First-principles data

When Y3Pt2Ga9 (space group No. 71) (r2SCAN-optimized geometry with lattice parameters a < b < c) is calculated with LAK + Boltzmann transport with a constant mean free path (remark: not checked against measurements), the transverse orbital magnetoresistance Δρ/ρ (averaged over three axes, with field times mean free path at 100 T nm) is 1.9 %, the transverse orbital magnetoresistance Δρ/ρ (averaged over three axes, with field times mean free path at 1000 T nm) is 49 %, the longitudinal orbital magnetoresistance Δρ/ρ (averaged over three axes, with field times mean free path at 100 T nm) is 0.91 % and the longitudinal orbital magnetoresistance Δρ/ρ (averaged over three axes, with field times mean free path at 1000 T nm) is 17 %.

We ran r2SCAN+rVV10 on initially clean W(110) after adsorption of 28.3 O atoms per nm² (cell area 0.85 nm²) (remark: a rebuilt layer, which a real surface needn't reach; from a provisional projection) and found that its mean O-W ICOHP (added O bonded to 2 W) is -6.61 eV and its mean O-W bond order ICOBI (added O bonded to 2 W) is 0.84.

When the gas-phase dissociative electron attachment e⁻ + i-C3F7 → C3F6 + F⁻ (parent molecule: heptafluoroisopropyl radical) is calculated with r2SCAN-D4//ωB97X-D3(BJ) (remark: not checked against measurements), the thermochemical threshold energy at 0 K is -0.25 eV.

We ran r2SCAN+rVV10 on the etch step (*Ge)2(*SiH)GeH + H(g) → (*Ge)(*SiH)GeH2 + *Ge• (H• breaking the Ge-Ge back bond) on Si0.5Ge0.5(100)-(2×1) with one H per dimer atom (cell area 1.22 nm²) (remark: one random arrangement of the alloy) and found that its length of the new Ge-H bond in the product is 1.55 Å.

We ran transition-state theory on HSE06-D3(BJ)//r2SCAN+rVV10 on the reaction N-H* + RuO4 → N-RuO3(OH)* on AlN(0001) with 75% of the surface Al atoms bearing NH2 and 25% bearing NH3 (A = 1.00 nm², P = 10 Pa) (remark: r2SCAN+rVV10 missed its lab check on sticking probabilities; the polar slab has an unscreened field) and found that its Arrhenius activation energy of the reaction from the adsorbed state (250 °C) is 2.14 eV, its log10 of the rate constant of the reaction from the adsorbed state in s⁻¹ (250 °C) is -8.8 and its log10 of the forward rate per site in s⁻¹, ignoring the reverse reaction (250 °C) is -16.6.

When the reaction O(surface) + 1/2 S2(g) → S(surface) + 1/2 O2(g) on initially clean amorphous InGaZnO4 with 6.0 O atoms per nm² replaced by S (cell area 1.16 nm²) is calculated with RPBE//r2SCAN+rVV10 (remark: not checked against measurements; a rebuilt layer, which a real surface needn't reach; one patch of a glass that a learned potential made), the mean reaction energy (from zero up to this coverage) is 0.62 eV.

We ran r2SCAN+rVV10 on the CH2F2/β-Si3N4(0001) adsorption system with site densities of 6.0 per nm² for NH2 and 6.0 per nm² for NH (molecular adsorption, coverage 0.67 nm⁻²) (remark: not checked against measurements) and found that its adsorption energy (negative if bound) is -0.40 eV.

When AlI4* ⟶ AlI3* + I* at the Al-terminated (110) facet of γ-phase TiAl is calculated with optB88-vdW//rev-vdW-DF2 (remark: the same calculation in rev-vdW-DF2 missed its lab check; a reactant or product has no intact minimum), the activation barrier from the adsorbed reactant is 0.01 eV.

When the dissociation of adsorbed CHCHCHCHCHCH into adsorbed CHCHCHCHCHC and H on Rh(111) is calculated with harmonic transition-state theory on r2SCAN+rVV10//rev-vdW-DF2 (remark: the same calculation in rev-vdW-DF2 missed its lab check on barriers; the slab's lower magnetic state isn't used), the log10 of the forward rate constant in s⁻¹ (200 °C) is 11.0, the log10 of the forward rate constant in s⁻¹ (300 °C) is 11.4, the log10 of the forward rate constant in s⁻¹ (400 °C) is 11.7 and the log10 of the backward rate constant in s⁻¹ (300 °C, per site at unit coverages) is 7.6.

We ran ωB97X-D3(BJ) on the gas-phase oxidative addition CoCp(CO) + HCl → CoHCpCl(CO) (remark: a species has a lower, rearranged form) and found that its reaction entropy at 298 K and 1 bar is -159.8 J/(mol K) and its zero-point contribution to the reaction enthalpy is 12.7 kJ/mol.

We ran r2SCAN-D4//PBE0-D3(BJ) on the gas-phase reaction RuCl2(CO)3 → RuCl2(CO)2 + CO (remark: not checked against measurements) and found that its reaction enthalpy at 298 K is 145.2 kJ/mol.

We ran transition-state theory with Eckart tunneling on ωB97M-V//ωB97X-D3(BJ) on the vapor-phase ligand metathesis of SiH2Cl2 with Zn(C2H5)2 giving SiHCl2CH2CH3 and ZnH(C2H5) (remark: not checked against measurements) and found that its log10 of the reaction probability per collision (100 °C, high-pressure limit) is -20.6, its log10 of the reaction probability per collision (200 °C, high-pressure limit) is -17.5, its log10 of the reaction probability per collision (300 °C, high-pressure limit) is -15.6 and its log10 of the reaction probability per collision (400 °C, high-pressure limit) is -14.1.